DFT results

Formula; Space group; Case; Theory; Remark; Result
titanium(IV) carbide; Fm3̄m, #225; solute Ru atoms, element-rich limits at μi = μi(pure element) or where a vacancy formation energy reaches zero, other compounds neglected; RPBE on r2SCAN geometries; the same calculation in r2SCAN missed its lab check; "activation energy for C-vacancy-mediated diffusion at equilibrium under Ti-rich conditions, referenced to the most stable site 4.96 eV; equilibrium activation energy for diffusion by the C vacancy mechanism, relative to its most stable site (C-rich limit) 6.46 eV"
O vacancy close to the Ge(001)/Al₂O₃ interface; -; in amorphous Al₂O₃, 3.5 Å from interface 1 (Al₂O₃ on the top Ge(001) surface), site bonded to 3 Al; r²SCAN; "one site in one model; shallow levels aren't counted; includes a wider rearrangement of the stack; a lower structure may be missing"; stable charge state throughout the Ge band gap 2 e
surface-bound Ru(CO)₂ on aluminum-terminated RuAl(100); -; -; rev-vdW-DF2; -; "q_ads (Bader) -1.95 e; adsorption-induced work function change at a coverage of one adsorbate per 1.07 nm² 1.46 eV; highest harmonic vibrational frequency of the adsorbate 1904 cm-1"
amorphous Al₂O₃ with a surface F coverage of 7.2 nm⁻²; -; etch step HBr(g) → Br (on 1 Al) + H (on 1 O) (HBr splitting its H-Br bond, starting over Al and O), simulation box with 1.11 nm² in-plane area; r2SCAN+rVV10; "one patch of a glass that a learned potential made; the surface is metastable, as it has a lower form"; "vacuum-referenced highest occupied eigenvalue of the slab prior to the step -8.39 eV; energy of the lowest unoccupied state of the initial slab, referenced to vacuum -3.91 eV; outward dipole moment of the cell at the TS relative to the unreacted surface 0.00 e Å"
α-quartz SiO2; P3221; Ga on Si's site next to S on O's site, charge +1; r²SCAN; such values missed their lab check; "O 1s XPS binding energy shift from the pristine host (initial-state approximation, one atom 1.9 Å away from the defect center) 2.43 eV; initial-state O 1s core-level binding-energy shift relative to the perfect crystal (single atom 2.2 Å from the defect center, lower value of the 2 inequivalent sites at that distance) 0.33 eV; O 1s BE(defective) − BE(pristine), initial state only, single atom, higher-valued of 2 kinds of site at 2.2 Å from the defect centre 0.44 eV; Si 2p XPS binding energy shift from the pristine host (initial-state approximation, one atom 2.8 Å away from the defect center) 1.67 eV; O 1s XPS binding energy shift from the pristine host (initial-state approximation, one atom 3.0 Å away from the defect center) 2.60 eV; O 1s XPS binding energy shift from the pristine host (initial-state approximation, one atom 3.1 Å away from the defect center) 1.79 eV"
amorphous HfAl2O5; -; reaction Al-O + NH3 → Al-NH2 + H-O of one molecule with one Al-O bond, at one 1.82 Å bond picked as typical, with the attacked Al bonded to 5 O, and the leaving O to 3 Al at angles of 98° and 132° to the bond; PBE0-D3(BJ) on r2SCAN+rVV10 geometries; a learned potential made the glass; "computed Γ-point band gap of the cell before the molecule is introduced 6.57 eV; computed cell bandgap at the Γ point with the molecule adjacent, prior to reaction 6.32 eV"
HCHO/CoSi₂(111), clean surface, Si-Co-Si trilayer termination; -; 0.91 intact molecules per nm²; r2SCAN+rVV10; -; "shortest O(adsorbate)-Co(surface) bond length 2.02 Å; shortest C(adsorbate)-Si(surface) bond length 1.99 Å; shortest O(adsorbate)-Si(surface) bond length 1.74 Å; largest change in C-O bond length on adsorption 0.259 Å; largest change in C-H bond length on adsorption -0.018 Å"
5-atom Au cluster on single-layer hexagonal BN; -; most stable configuration found, no reaction with the surface; r2SCAN+rVV10; this method missed its lab check; "energy gain per atom on clustering of isolated adatoms (positive if clustering is favorable) 1.56 eV; energy to remove one atom from the cluster as an isolated adatom 1.67 eV; formation energy per metal atom (reference: bulk metal) 1.72 eV; cluster binding energy per atom with respect to atoms in vacuum (> 0 if bound) 2.10 eV; E_3 + E_2 − EN (adsorbed clusters, N the total number of atoms) 1.65 eV"